{"formula": "tin monosulfide/copper tungsten sulfide heterobilayer", "xc": "r²SCAN+rVV10 with HSE06 band edges", "remark": "this method failed a lab check: barrier for holes", "hole barrier from the lower sheet into the upper [eV]": -1.141}